Simulation summary

Crystal  Space group  Case  expt.  Method  Remark  Calculated band gap [eV]
Fe6CoPt2Ni  P4mm  at 5 GPa  -  r2SCAN meta-GGA  -  0.00
wurtzite aluminum phosphide  P6$_3$mc  -1.5% biaxial strain in the (0001) plane  unstrained AlP (phase not stated): band gap = 2.45 eV (approximate)  HSE06 hybrid DFT  -  2.70
C12H16Cl2AuN4O2  P-1  -  -  HSE06+D3(BJ)  doubtful: a missing or small moment may come from starting with too little spin, or none  0.00
Ba3Cu2P4  C2/m  -  -  HSE06 hybrid DFT  -  0.00